Simulation summary

Calculations on the reaction SiIOH* → OH* + SiI* on Si-terminated tetragonal MoSi2(112) with harmonic transition-state theory on RPBE//rev-vdW-DF2 yield a log10 of the forward rate constant in s⁻¹ at 200 °C of 8.2, a log10 of the forward rate constant in s⁻¹ at 300 °C of 9.0 and a log10 of the forward rate constant in s⁻¹ at 400 °C of 9.5.
Calculations on adsorbed CH3N → adsorbed CH2N + adsorbed H on θ-CuAl2(101) with Al/Cu termination with harmonic transition-state theory on rev-vdW-DF2 (remark: this method missed its lab check on barriers) yield a log10 of the forward rate constant in s⁻¹ at 200 °C of 0.0, a log10 of the forward rate constant in s⁻¹ at 300 °C of 2.2, a log10 of the forward rate constant in s⁻¹ at 400 °C of 3.8 and a log10 k_b (s⁻¹ per site, unit coverages) at 300 °C of 6.5.